First-principles data

OH-terminated amorphous SiO₂ (4.1 OH nm⁻²), reaction O-H* + MoCl5 → O-MoCl4* + HCl at a full inhibitor layer of pivalic acid (bound by tBuCOOH + OH* → C5H9O2* + H2O; 2.8 per nm²), 1.45 nm² slab cell, gas phase at 10 Pa | transition-state theory on rev-vdW-DF2//r²SCAN+rVV10 (remark: not checked against measurements; one patch of a glass that a learned potential made; the slab has a lower form; with estimated vibrations) | lg(k/s⁻¹) for the reaction starting from the adsorbed state, 400 °C: -1.1